At the r²SCAN level, ordered Hf0.5Ti0.5O2 [P2_12_12] shows a bulk over shear modulus of 2.42, a longitudinal sound speed of 6.89 km/s, a transverse sound speed of 3.56 km/s, a mean sound speed of 3.98 km/s, a Debye temperature of 529 K and a minimum lattice thermal conductivity of 1.6 W/(m K).